Simulation summary

Formula	Space group	Theory	Remark	Result
Ba2Au5As3	P-4m2	MS0	doubtful: it includes the strain energy of another functional's geometry	E_form -0.55 eV atom⁻¹
ZnAlPS	R3m	GGA-PBEsol	-	hole eff. mass (directional harmonic avg.) 0.358 m_e; arithmetic mean of the Voigt and Reuss shear moduli 40.58 GPa; E_Hill 104.4 GPa; elastic stiffness constant C11 143.3 GPa; elastic stiffness constant C12 54.16 GPa